reduced-density amorphous InGaZnO4 (ρ = 5.24 g cm⁻³), Ga atom (bonded to 4 O at 1.79 to 1.86 Å), defect-free, melt-quenched sample 5 by r2SCAN (remark: such values missed their lab check; a learned potential made the glass) -> ⁷¹Ga C_Q 14.8 MHz, quadrupolar asymmetry 0.87